Crystal; Symmetry; System; Functional; Remark; Result
tetragonal BaNiS2; P4/nmm, #129; +2% uniaxial strain along [001], other dimensions held; PET-MAD-S 1.6 (machine-learned potential); -; "energy difference ΔE with respect to the unstrained lattice 2.403 meV per atom; σ (uniaxial, tension positive) 1.718 GPa"
Y2ZrO5; C2/c; +2.25% biaxial strain in the (001) plane; GGA-PBEsol; -; "energy difference ΔE with respect to the unstrained lattice 11.14 meV per atom; mean in-plane normal stress in the tension-positive convention 5.698 GPa"
cubic CaHgBi; F-43m, #216; -; PET-MAD-S 1.6 (machine-learned potential); -; formation energy from the elements -0.53 eV per atom
tetragonal Rb2CaH4; I4/mmm, #139; -; mBJ; -; orientationally averaged effective hole mass (harmonic average) 3.089 m₀
monoclinic WMo3S5Se3; Cm, #8; -1.5% biaxial strain in the (100) plane; PBE+D3(BJ); -; mean atomic volume 17.8 Å3/atom
orthorhombic TiW2NbSi4; Pmm2, #25; -; PET-OMat-S (machine-learned potential); -; minimum optical phonon frequency ω_min at the Γ point (imaginary modes negative) 76.81 cm^-1
trigonal RuCoPtSi6; P3m1, #156; +2.25% shear strain between [1-100] and [0001]; GGA-PBE; -; theoretical energy gap 0.00 eV
trigonal ordered Cd0.5Zn0.5O; P3m1, #156; -; LDA; -; formation energy from the elements -1.46 eV per atom
monoclinic TiRu3O8; C2/m, #12; -1% uniaxial strain along [001]; GFN1-xTB (tight binding); -; "energy difference ΔE with respect to the unstrained lattice 0.010 meV per atom; σ (uniaxial, tension positive) -1.199 GPa"
orthorhombic ordered Zr0.25Ti0.75Si2; Amm2, #38; +1.5% uniaxial strain along [100]; r²SCAN; doubtful: the average over energy may be far from the value at the Fermi level itself, and can even change the other way; D(E) averaged from about 0.4 eV below to about 0.4 eV above EF 0.262 states/eV per atom
tetragonal Ir2ZnB2; I4/mmm, #139; -; SevenNet-l3i5 (machine-learned potential); doubtful: it relaxed to a cell whose proportions differ from the given one's by over 8%; formation energy from the elements -0.31 eV per atom
monoclinic Mg3Zn2Cd3Se8; Pm, #6; -; GGA-PBE; -; orientationally averaged effective hole mass (harmonic average) 0.317 m₀